crystal  space group  case  method  remark  result  experiment
YScInN3  Imm2  (100) surface, 5.0 Å film  DFT-PBE  -  vacuum work function 3.8 eV  -
C16 CuAl2  -  Li-on-Cu substitution (Li_Cu), on 1 of 8 sublattice sites  DFT-PBE  doubtful: it includes the strain energy of another functional's geometry  energy of substitution 0.6 eV  -
SiGe (0001)  R-3m, No. 166  film thickness: 6.4 Å, termination: H  DFT-PBEsol  -  ionisation energy 4.7 eV  -
Al  Fm-3m  (111) surface, 16.2 Å film  MS2  -  vacuum work function 4.0 eV  work function = 4.3 eV (single crystal, (111) face)
OsSbS (001)  P21/c, No. 14  slab thickness = 8.7 Å  PET-OMat-S (machine-learned potential)  -  surface energy per unit area 1.2 J/m²  -
Ge2Si5C (100)  I-4, No. 82  slab thickness = 13.2 Å  SCAN  -  E_vac − E_CBM 4.5 eV  -
TiZrN (010)  Cmmm, No. 65  slab thickness = 15.4 Å  DFT-PBE  -  vacuum work function 3.3 eV  -
HfIr3  -  (111) film, about 9 Å thick, with V for the outermost Hf  DFT-r2SCAN  -  vacuum work function 5.1 eV  -
TiC (0001)  P63/mmc, No. 194  slab thickness = 17.2 Å  rVV10  doubtful: it includes the strain energy of another functional's geometry  surface energy per unit area 1.9 J/m²  TiC (Fm-3m): mean surface energy = 1.19 J/m² (polycrystal)
NaAgO  F-43m  (110) surface, 9.9 Å film  DFT-r2SCAN  doubtful: it includes the strain energy of another functional's geometry  surface energy per unit area 0.4 J/m²  -
KNaTe  Pnma  -  PBE0@PBE  -  theoretical direct band gap 3.350 eV  -
Pt4GeSi  C2/m, No. 12  -  DFT-r2SCAN  -  lattice parameter a 7.290 angstrom; b-axis length 3.951 angstrom; c lattice constant 7.318 angstrom  -
BiSbTe3  -  neutral Sb vacancy in a sheet, 20-atom cell  DFT-HSE06  -  theoretical HOMO-LUMO energy gap ΔEHL 0.000 eV  -
MgCu4Sn  F-43m  -  DFT-r2SCAN  -  density of electronic states g(E) within roughly 0.4 eV on either side of the Fermi level 0.180 states/eV per atom  -
NbVC2 (11-20)  P-6m2, No. 187  slab thickness = 4.4 Å  DFT-PBEsol  -  vacuum work function 3.8 eV  -
IrNiGe  P4/nmm, No. 129  -  DFT-PBE  -  volume per atom 14 Å^3/atom  -
Bi4Te5Se  R3m, No. 160  -  PBE+D3(BJ)  -  theoretical energy band gap 0.3 eV  -
CdPbSeTe  R3m, No. 160  -  DFT-PBEsol  -  formation energy per atom -0.4 eV/atom  -
AlGaS3 (100)  C2/m, No. 12  slab thickness = 22.7 Å  DFT-r2SCAN  -  ionisation energy 6.5 eV  -
CuNiSe2S2 (110)  P2/m, No. 10  slab thickness = 11.6 Å  DFT-PBEsol  -  vacuum work function 5.0 eV  -
TaZrC2  R-3m, No. 166  neutral Zr antisite on the Ta site (Zr_Ta), 28 atoms per supercell  DFT-PBE  -  avg. 1NN radial relaxation around the defect (+ outward, − inward) 0.049 angstrom; largest atomic shift in the host crystal 0.050 angstrom  -
diamond-cubic Ge  Fd-3m  Si substituting for Ge, 1 in 32  DFT-r2SCAN  -  density of electronic states g(E) within roughly 0.4 eV on either side of the Fermi level 0.015 states/eV per atom  -
TaTi2ZrSi8  Pmm2, No. 25  -  DFT-r2SCAN  -  density of electronic states g(E) within roughly 0.4 eV on either side of the Fermi level 0.334 states/eV per atom  -
GaInNAs  P3m1, No. 156  Ge-on-N substitution (Ge_N), +2.4% biaxial strain in the (0001) plane (indexed on the ordered cell), 1 in 9  DFT-PBEsol  -  lattice parameter a 3.692 angstrom; c lattice constant 6.595 angstrom; mean dopant-site bond length (CN = 4) 2.535 angstrom; ΔV/V (per-atom volumes) 1.633 %  -